Simulation summary

At the DFT-PBEsol level, V_Zn (q = 0) in ordered Cd₀.₆Zn₀.₄S₀.₆Te₀.₄ (I4̄m2) (30-atom supercell) shows a calculated widest gap near the Fermi level of 0.581 eV and a calculated gap between filled and empty levels of 0.000 eV.

According to DFT-r2SCAN, Hg_Al in Al₂RhZr₆ (P6̄2m) (1/6 substitution) has a density of states within about 0.4 eV of the Fermi level of 1.008 states/eV per atom.

At the DFT-PBEsol level, Ag_Hg (next to 2 Se and 2 Te) in CdHg₂SeTe₂ (C2) (1/10 substitution) shows a lattice constant a of 6.357 Å, a lattice constant b of 19.01 Å, a lattice constant c of 4.483 Å, a mean distance from the doped site to its 4 nearest neighbours of 2.664 Å and a change in volume per atom of -1.119 %.

According to DFT-r2SCAN, a sheet of HfSSe (C2/m) (1 layer) has an ionization potential of 6.1 eV.